At the r²SCAN+rVV10 level, the (100) surface of Y2Zn5Si in P21/m shows a surface formation energy of 1.5 J/m². According to r²SCAN, SnCrO2 in R-3m (temperature: 300) has a proportion of heat-carrying phonon scattering due to four-phonon interactions in an r2SCAN BTE calculation at room temperature of 16.2 % and a phonon MFP at 50% of cumulative κ_L at room temperature from the Boltzmann transport equation with r2SCAN of 32.4 nm.